{"compound": "AuCd3", "space_group": "P63cm", "system": "r2SCAN structure", "method": "r²SCAN+SOC", "ρλ along the a axis at constant λ [×10⁻¹⁶ Ω m²]": 15.6, "resistivity–mean free path product for transport along c, constant-λ approximation [×10⁻¹⁶ Ω m²]": 20.0, "resistivity-mean free path product ρλ in the constant-λ approximation (from the orientationally averaged conductivity) [×10⁻¹⁶ Ω m²]": 16.9}
{"compound": "LiCaSi2", "space_group": "Pnma", "system": "r2SCAN structure, axes b < a < c", "method": "r²SCAN", "ρλ along the a axis at constant λ [×10⁻¹⁶ Ω m²]": 37.1, "ρ₀λ product along b (constant mean free path approximation) [×10⁻¹⁶ Ω m²]": 16.1, "resistivity–mean free path product for transport along c, constant-λ approximation [×10⁻¹⁶ Ω m²]": 46.7, "resistivity-mean free path product ρλ in the constant-λ approximation (from the orientationally averaged conductivity) [×10⁻¹⁶ Ω m²]": 27.1}